Simulation summary

At the r²SCAN+rVV10 with HSE06 band edges level, the tetragonal Sr2TiO4(001)/tetragonal Bi2OS2(001) heterojunction shows a valence-band offset (Sr2TiO4 minus Bi2OS2) of -1.39 eV and a conduction-band offset (Sr2TiO4 minus Bi2OS2) of 1.48 eV. According to HSE, the tetragonal ZnGeAs2(100)/tetragonal ZnSnAs2(100) heterojunction, fit 3 (remark: not checked against measurements) has a valence-band offset (ZnGeAs2 minus ZnSnAs2) of -0.05 eV and a conduction-band offset (ZnGeAs2 minus ZnSnAs2) of 0.34 eV. According to r²SCAN+rVV10 with HSE06 band edges, the tetragonal AlInP2(001) [zincblende (100)]/tetragonal ZnGeAs2(100) heterojunction, fit 3 (remark: not checked against measurements) has a valence-band offset (AlInP2 minus ZnGeAs2) of -0.79 eV and a conduction-band offset (AlInP2 minus ZnGeAs2) of 0.38 eV. At the r²SCAN+rVV10 with HSE06 band edges level, the hexagonal KSnAs(10-10)/trigonal BaMg2Bi2(0001) heterojunction (remark: this method missed its lab check) shows a valence-band offset (KSnAs minus BaMg2Bi2) of -0.06 eV. At the r²SCAN+rVV10 with HSE06 band edges level, R-3m KLaTe2(01-12) on I-42m Zr3GeO8(101) (remark: this method missed its lab check) shows a valence-band offset (KLaTe2 minus Zr3GeO8) of 3.18 eV and a conduction-band offset (KLaTe2 minus Zr3GeO8) of -0.58 eV. According to r²SCAN+rVV10 with HSE06 band edges, the CdSb-type ZnAs(001)/tetragonal Zr3GeO8(101) heterojunction has a valence-band offset (ZnAs minus Zr3GeO8) of 3.37 eV and a conduction-band offset (ZnAs minus Zr3GeO8) of -1.43 eV. At the r²SCAN+rVV10 with HSE06 band edges level, the tetragonal AlGaAs2(001) [zincblende (100)]/tetragonal ZnSnAs2(100) heterojunction, fit 4 (remark: not checked against measurements) shows a valence-band offset (AlGaAs2 minus ZnSnAs2) of -0.41 eV and a conduction-band offset (AlGaAs2 minus ZnSnAs2) of 0.70 eV. According to r²SCAN+rVV10 with HSE06 band edges, the trigonal TiS2(0001)/trigonal GeO2(10-10) heterojunction has a valence-band offset (TiS2 minus GeO2) of 3.64 eV and a conduction-band offset (TiS2 minus GeO2) of -1.18 eV. At the r²SCAN+rVV10 with dielectric-dependent hybrid r²SCAN band edges level, the cubic CuBr(100)/tetragonal AlInP2(001) [zincblende (100)] heterojunction, fit 4 (remark: this method missed its lab check) shows a valence-band offset (CuBr minus AlInP2) of 0.02 eV. At the r²SCAN+rVV10 with HSE06 band edges level, P63/mmc LaSeF(10-10) on Fd-3m ZnGa2O4(100) (remark: this method missed its lab check) shows a valence-band offset (LaSeF minus ZnGa2O4) of 2.92 eV and a conduction-band offset (LaSeF minus ZnGa2O4) of 0.95 eV. According to r²SCAN+rVV10 with HSE06 band edges, Pnnm FeSe2(010) on Fddd Ag2SeO4(011) has a valence-band offset (FeSe2 minus Ag2SeO4) of 0.79 eV and a conduction-band offset (FeSe2 minus Ag2SeO4) of 0.31 eV. According to r²SCAN+rVV10 with HSE06 band edges, P63/mmc InSe(0001) on R-3m Bi2Te3(0001) has a valence-band offset (InSe minus Bi2Te3) of -0.32 eV and a conduction-band offset (InSe minus Bi2Te3) of 0.72 eV. According to r²SCAN+rVV10 with HSE06 band edges, the orthorhombic ZnSb(001)/wurtz-stannite Cu2CdSiS4(010) heterojunction has a valence-band offset (ZnSb minus Cu2CdSiS4) of 1.58 eV and a conduction-band offset (ZnSb minus Cu2CdSiS4) of -0.20 eV. At the r²SCAN+rVV10 with HSE06 band edges level, the rhombohedral Ge4As2Te7(0001)/monoclinic V2O5(001) heterojunction shows a valence-band offset (Ge4As2Te7 minus V2O5) of 2.62 eV and a conduction-band offset (Ge4As2Te7 minus V2O5) of -0.09 eV. According to r²SCAN+rVV10 with HSE06 band edges, P-3m1 CaMg2Sb2(0001) on P63/mmc K3Bi(0001) (remark: this method missed its lab check) has a valence-band offset (CaMg2Sb2 minus K3Bi) of -0.39 eV. At the r²SCAN+rVV10 with HSE06 band edges level, the orthorhombic Ca2Ge(100)/cubic RuSi(100) heterojunction shows a valence-band offset (Ca2Ge minus RuSi) of -0.02 eV and a conduction-band offset (Ca2Ge minus RuSi) of 0.03 eV.